Computed values

At the RPBE + harmonic transition-state theory on rescaled r²SCAN geometries and vibrations level, F migration by the interstitial mechanism in HfC [Fm-3m] (at rest F takes a site of C and pushes that atom out, under 1 bar each of HF and H2, as if the solution stayed dilute and no compound formed) (remark: not checked against measurements; reaching this path from the most stable site may cost more) shows a log₁₀[Φ/(atoms m⁻¹ s⁻¹)] at 100 °C of -63.6, a log₁₀[Φ/(atoms m⁻¹ s⁻¹)] at 400 °C of -27.3 and a log₁₀[Φ/(atoms m⁻¹ s⁻¹)] at 800 °C of -10.4.
At the r²SCAN+rVV10 + harmonic transition-state theory on rescaled r²SCAN geometries and vibrations level, Br migration by the interstitial mechanism in RhAl [Pm-3m] (under 1 bar of Br2, as if the solution stayed dilute and no compound formed) (remark: not checked against measurements; the small cell strains the interstitial, raising its energy; the small cell strains the saddle, raising its energy) shows a log₁₀[Φ/(atoms m⁻¹ s⁻¹)] at 100 °C of -120.1, a log₁₀[Φ/(atoms m⁻¹ s⁻¹)] at 400 °C of -58.8 and a log₁₀[Φ/(atoms m⁻¹ s⁻¹)] at 800 °C of -30.3.
At the RPBE + harmonic transition-state theory on rescaled r²SCAN geometries and vibrations level, S migration by the interstitial mechanism in TiAlN2 [I41/amd] (at rest S takes a site of N and pushes that atom out, in the fastest direction, within the (001) plane, under 1 bar each of H2S and H2, as if the solution stayed dilute and no compound formed) (remark: not checked against measurements; the small cell strains the interstitial, raising its energy; the small cell strains the saddle, raising its energy; one saddle of the network is mostly a move of host atoms, with an assumed prefactor; a lower path may have been missed) shows a log₁₀[Φ/(atoms m⁻¹ s⁻¹)] at 100 °C of -106.2, a log₁₀[Φ/(atoms m⁻¹ s⁻¹)] at 400 °C of -50.3 and a log₁₀[Φ/(atoms m⁻¹ s⁻¹)] at 800 °C of -24.2.
According to r²SCAN+rVV10 + harmonic transition-state theory on rescaled r²SCAN geometries and vibrations, migration of the B interstitial in Mo2C [Pbcn] (along [001], the fastest diffusion direction, p(B2H6) = p(H2) = 1 bar, assuming a dilute solution and no compound formation) (remark: not checked against measurements; one saddle of the network is mostly a move of host atoms, with an assumed prefactor; beyond the dilute limit, so only a formal value) has a log₁₀[Φ/(atoms m⁻¹ s⁻¹)] at 400 °C of 7.0 and a log₁₀[Φ/(atoms m⁻¹ s⁻¹)] at 800 °C of 14.8.
According to PBEsol + harmonic transition-state theory on rescaled r²SCAN geometries and vibrations, migration of the S interstitial in Ni2Si [Pnma] (along [010], the fastest diffusion direction, p(H2S) = p(H2) = 1 bar, assuming a dilute solution and no compound formation) (remark: not checked against measurements; the small cell strains the interstitial, raising its energy; the small cell strains the saddle, raising its energy; an unconverged hop may be higher) has a log₁₀[Φ/(atoms m⁻¹ s⁻¹)] at 100 °C of -41.7, a log₁₀[Φ/(atoms m⁻¹ s⁻¹)] at 400 °C of -14.6 and a log₁₀[Φ/(atoms m⁻¹ s⁻¹)] at 800 °C of -1.9.
According to RPBE + harmonic transition-state theory on rescaled r²SCAN geometries and vibrations, migration of the S interstitial in IrSi [Pnma] (S kicks out Si and occupies its site en route, parallel to [001], the direction of fastest transport, in 1 bar H2S + 1 bar H2, dilute-solution approximation, ignoring compound precipitation) (remark: not checked against measurements; one saddle of the network is mostly a move of host atoms, with an assumed prefactor) has a log₁₀[Φ/(atoms m⁻¹ s⁻¹)] at 100 °C of -45.2, a log₁₀[Φ/(atoms m⁻¹ s⁻¹)] at 400 °C of -16.3 and a log₁₀[Φ/(atoms m⁻¹ s⁻¹)] at 800 °C of -2.8.
According to PBEsol + harmonic transition-state theory on rescaled r²SCAN geometries and vibrations, migration of the B interstitial in AlMo3 [Pm-3n] (B2H6 and H2 partial pressures of 1 bar each, dilute-solution approximation, compound formation neglected) (remark: not checked against measurements) has a log₁₀[Φ/(atoms m⁻¹ s⁻¹)] at 100 °C of -11.4, a log₁₀[Φ/(atoms m⁻¹ s⁻¹)] at 400 °C of 6.1 and a log₁₀[Φ/(atoms m⁻¹ s⁻¹)] at 800 °C of 14.2.
According to RPBE + harmonic transition-state theory on rescaled r²SCAN geometries and vibrations, migration of the I interstitial in Pt [Fm-3m] (path through substitutional I formed by Pt kick-out, 1 bar I2 atmosphere, ideal dilute behaviour assumed, compound formation excluded) (remark: not checked against measurements; run without spin, though r2SCAN would give the crystal moments; the small cell strains the interstitial, raising its energy; the small cell strains the saddle, raising its energy; one saddle of the network is mostly a move of host atoms, with an assumed prefactor) has a log₁₀[Φ/(atoms m⁻¹ s⁻¹)] at 100 °C of -85.0, a log₁₀[Φ/(atoms m⁻¹ s⁻¹)] at 400 °C of -39.0 and a log₁₀[Φ/(atoms m⁻¹ s⁻¹)] at 800 °C of -17.6.
According to r²SCAN+rVV10 + harmonic transition-state theory on rescaled r²SCAN geometries and vibrations, migration of the Cl interstitial in TiB2 [P6/mmm] (parallel to the (001) plane, where diffusion is fastest, p(Cl2) = 1 bar, dilute limit, compound formation neglected) (remark: not checked against measurements; one hop wasn't confirmed by a DFT saddle, so a barrier may be higher) has a log₁₀[Φ/(atoms m⁻¹ s⁻¹)] at 100 °C of -159.2, a log₁₀[Φ/(atoms m⁻¹ s⁻¹)] at 400 °C of -80.5 and a log₁₀[Φ/(atoms m⁻¹ s⁻¹)] at 800 °C of -44.0.
According to RPBE + harmonic transition-state theory on rescaled r²SCAN geometries and vibrations, migration of the He interstitial in Al3Ti [I4/mmm] (along the easiest direction in the (001) plane, He gas at 1 bar, solution kept dilute, compounds not allowed to form) (remark: not checked against measurements) has a log₁₀[Φ/(atoms m⁻¹ s⁻¹)] at 100 °C of -39.3, a log₁₀[Φ/(atoms m⁻¹ s⁻¹)] at 400 °C of -14.2 and a log₁₀[Φ/(atoms m⁻¹ s⁻¹)] at 800 °C of -2.5.
According to PBEsol + harmonic transition-state theory on rescaled r²SCAN geometries and vibrations, migration of the Br interstitial in AlOs [Pm-3m] (at 1 bar Br2, assuming a dilute solution and no compound formation) (remark: not checked against measurements; the small cell strains the interstitial, raising its energy; the small cell strains the saddle, raising its energy) has a log₁₀[Φ/(atoms m⁻¹ s⁻¹)] at 100 °C of -102.0, a log₁₀[Φ/(atoms m⁻¹ s⁻¹)] at 400 °C of -48.8 and a log₁₀[Φ/(atoms m⁻¹ s⁻¹)] at 800 °C of -24.1.
At the r²SCAN+rVV10 + harmonic transition-state theory on rescaled r²SCAN geometries and vibrations level, migration of the Cl interstitial in AlTi2C [P63/mmc] (parallel to the (001) plane, where diffusion is fastest, p(Cl2) = 1 bar, dilute limit, compound formation neglected) (remark: not checked against measurements; one saddle of the network is mostly a move of host atoms, with an assumed prefactor; a lower path may have been missed) shows a log₁₀[Φ/(atoms m⁻¹ s⁻¹)] at 100 °C of -5.2, a log₁₀[Φ/(atoms m⁻¹ s⁻¹)] at 400 °C of 5.2 and a log₁₀[Φ/(atoms m⁻¹ s⁻¹)] at 800 °C of 10.1.
At the r²SCAN+rVV10 + harmonic transition-state theory on rescaled r²SCAN geometries and vibrations level, migration of the C interstitial in AlTi2N [P63/mmc] (C on the N site with that N atom displaced, fastest direction, in the (001) plane, 1 bar each of CH4 and H2, dilute limit, no compound formation) (remark: not checked against measurements; the lowest interstitial has a host atom off its site, which may take a high barrier to reach; in the undisturbed crystal it would dissolve less, bind to vacancies more strongly and perhaps move faster; reaching this path from the most stable site may cost more) shows a log₁₀[Φ/(atoms m⁻¹ s⁻¹)] at 100 °C of -13.3 and a log₁₀[Φ/(atoms m⁻¹ s⁻¹)] at 400 °C of 4.9.
At the r²SCAN+rVV10 + harmonic transition-state theory on rescaled r²SCAN geometries and vibrations level, migration of the S interstitial in Al2Au [Fm-3m] (S replacing Au at rest, the Au atom kicked out, gas reference H2S and H2 at 1 bar each, dilute, no compounds formed) (remark: not checked against measurements; the lowest interstitial has a host atom off its site, which may take a high barrier to reach; in the undisturbed crystal it would dissolve less, bind to vacancies more strongly and perhaps move faster) shows a log₁₀[Φ/(atoms m⁻¹ s⁻¹)] at 100 °C of -13.0, a log₁₀[Φ/(atoms m⁻¹ s⁻¹)] at 400 °C of 2.2 and a log₁₀[Φ/(atoms m⁻¹ s⁻¹)] at 800 °C of 9.4.
According to RPBE + harmonic transition-state theory on rescaled r²SCAN geometries and vibrations, migration of the F interstitial in Ti5Si3 [P63/mcm] (along [001], the fastest diffusion direction, p(HF) = p(H2) = 1 bar, assuming a dilute solution and no compound formation) (remark: not checked against measurements; beyond the dilute limit, so only a formal value) has a log₁₀[Φ/(atoms m⁻¹ s⁻¹)] at 100 °C of 6.2, a log₁₀[Φ/(atoms m⁻¹ s⁻¹)] at 400 °C of 11.0 and a log₁₀[Φ/(atoms m⁻¹ s⁻¹)] at 800 °C of 13.3.